Simulation summary

According to r²SCAN, Sc₃Au₂Ga₃ (#189) has a hyperbolic spectral bandwidth Δ(ħω) of 0.00 eV and an absorptive part ε2 of the interband dielectric function averaged from 800 to 2500 nm of 49.
According to r²SCAN, LiEuCo₄P₄ (#123) has a hyperbolic spectral bandwidth Δ(ħω) of 0.00 eV and an absorptive part ε2 of the interband dielectric function averaged from 800 to 2500 nm of 29.
According to r²SCAN, Pd₃AuSn₂ (#26) has a hyperbolic spectral bandwidth Δ(ħω) of 0.00 eV and an absorptive part ε2 of the interband dielectric function averaged from 800 to 2500 nm of 32.
At the r²SCAN level, BaAg₃In₂ (#63) shows a hyperbolic spectral bandwidth Δ(ħω) of 0.00 eV and an absorptive part ε2 of the interband dielectric function averaged from 800 to 2500 nm of 42.
According to r²SCAN, Zr2Ru (P4/mmm) has a hyperbolic spectral bandwidth Δ(ħω) of 0.00 eV and an absorptive part ε2 of the interband dielectric function averaged from 800 to 2500 nm of 43.
According to r²SCAN, InGa₄ (#69) has a hyperbolic spectral bandwidth Δ(ħω) of 0.00 eV and an absorptive part ε2 of the interband dielectric function averaged from 800 to 2500 nm of 69.
According to r²SCAN, Mg₂Ag₂Au (#12) has a hyperbolic spectral bandwidth Δ(ħω) of 0.00 eV and an absorptive part ε2 of the interband dielectric function averaged from 800 to 2500 nm of 34.
According to r²SCAN, CaLaSn₄ (#63) has a hyperbolic spectral bandwidth Δ(ħω) of 0.00 eV and an absorptive part ε2 of the interband dielectric function averaged from 800 to 2500 nm of 46.
According to r²SCAN, Y₅NiRh₄ (#123) has a hyperbolic spectral bandwidth Δ(ħω) of 0.00 eV and an absorptive part ε2 of the interband dielectric function averaged from 800 to 2500 nm of 32.
At the r²SCAN level, Ca₄IrCu (#15) shows a hyperbolic spectral bandwidth Δ(ħω) of 0.00 eV and an absorptive part ε2 of the interband dielectric function averaged from 800 to 2500 nm of 35.
According to r2SCAN+rVV10, Sr₂CaPd₄Bi₃ (#115) has a hyperbolic spectral bandwidth Δ(ħω) of 0.00 eV and an absorptive part ε2 of the interband dielectric function averaged from 800 to 2500 nm of 26.
At the r²SCAN level, V₄Ge₂CN (#164) shows a hyperbolic spectral bandwidth Δ(ħω) of 0.00 eV and an absorptive part ε2 of the interband dielectric function averaged from 800 to 2500 nm of 47.
According to r2SCAN+rVV10, La₈As₃Te₄Se (#166) has a hyperbolic spectral bandwidth Δ(ħω) of 0.00 eV and an absorptive part ε2 of the interband dielectric function averaged from 800 to 2500 nm of 8.8.
At the r²SCAN level, Mg₃RhGa₃ (#12) shows a hyperbolic spectral bandwidth Δ(ħω) of 0.00 eV and an absorptive part ε2 of the interband dielectric function averaged from 800 to 2500 nm of 43.
According to r²SCAN, Sc₆P₂OS₃ (#12) has a hyperbolic spectral bandwidth Δ(ħω) of 0.00 eV and an absorptive part ε2 of the interband dielectric function averaged from 800 to 2500 nm of 21.
At the r²SCAN level, Ni₆GaB₂ (#71) shows a hyperbolic spectral bandwidth Δ(ħω) of 0.00 eV and an absorptive part ε2 of the interband dielectric function averaged from 800 to 2500 nm of 53.
According to r2SCAN+rVV10, Y₄TeS₂ (#166) has a hyperbolic spectral bandwidth Δ(ħω) of 0.00 eV and an absorptive part ε2 of the interband dielectric function averaged from 800 to 2500 nm of 34.
At the r²SCAN level, CaPd₄Zn₂In (#166) shows a hyperbolic spectral bandwidth Δ(ħω) of 0.00 eV and an absorptive part ε2 of the interband dielectric function averaged from 800 to 2500 nm of 19.
At the r²SCAN level, La₄Mg₃Al (#166) shows a hyperbolic spectral bandwidth Δ(ħω) of 0.00 eV and an absorptive part ε2 of the interband dielectric function averaged from 800 to 2500 nm of 31.
At the r²SCAN level, La₂Mg₄NiCu (#38) shows a hyperbolic spectral bandwidth Δ(ħω) of 0.00 eV and an absorptive part ε2 of the interband dielectric function averaged from 800 to 2500 nm of 38.
According to r²SCAN, Sr2Pt3InSn4 (P-4m2) has a hyperbolic spectral bandwidth Δ(ħω) of 0.00 eV and an absorptive part ε2 of the interband dielectric function averaged from 800 to 2500 nm of 27.
At the r²SCAN level, Y2PdAl6 (P-3m1) shows a hyperbolic spectral bandwidth Δ(ħω) of 0.00 eV and an absorptive part ε2 of the interband dielectric function averaged from 800 to 2500 nm of 40.
At the r²SCAN level, NaPd₃Si₂ (#44) shows a hyperbolic spectral bandwidth Δ(ħω) of 0.00 eV and an absorptive part ε2 of the interband dielectric function averaged from 800 to 2500 nm of 26.
According to r²SCAN, Y5Al3 (I4/mcm) has a hyperbolic spectral bandwidth Δ(ħω) of 0.00 eV and an absorptive part ε2 of the interband dielectric function averaged from 800 to 2500 nm of 37.
At the r²SCAN level, LaAu₃Al₃ (#59) shows a hyperbolic spectral bandwidth Δ(ħω) of 0.00 eV and an absorptive part ε2 of the interband dielectric function averaged from 800 to 2500 nm of 42.
According to r²SCAN, Nb₄PtC₂ (#63) has a hyperbolic spectral bandwidth Δ(ħω) of 0.00 eV and an absorptive part ε2 of the interband dielectric function averaged from 800 to 2500 nm of 53.
At the r²SCAN level, Ta₄InC₂S (#187) shows a hyperbolic spectral bandwidth Δ(ħω) of 0.00 eV and an absorptive part ε2 of the interband dielectric function averaged from 800 to 2500 nm of 45.
At the r²SCAN level, MoRh₂Zn₂ (#65) shows a hyperbolic spectral bandwidth Δ(ħω) of 0.00 eV and an absorptive part ε2 of the interband dielectric function averaged from 800 to 2500 nm of 44.
According to r²SCAN, Cu₅GaAl₂ (#139) has a hyperbolic spectral bandwidth Δ(ħω) of 0.00 eV and an absorptive part ε2 of the interband dielectric function averaged from 800 to 2500 nm of 26.
At the r²SCAN level, La₂Ir₃GaAl₄ (#115) shows a hyperbolic spectral bandwidth Δ(ħω) of 0.00 eV and an absorptive part ε2 of the interband dielectric function averaged from 800 to 2500 nm of 37.
According to r²SCAN, SrPd₂Ag₃ (#191) has a hyperbolic spectral bandwidth Δ(ħω) of 0.00 eV and an absorptive part ε2 of the interband dielectric function averaged from 800 to 2500 nm of 25.
According to r²SCAN, SrAgGe (#187) has a hyperbolic spectral bandwidth Δ(ħω) of 0.57 eV and an absorptive part ε2 of the interband dielectric function averaged from 800 to 2500 nm of 9.5.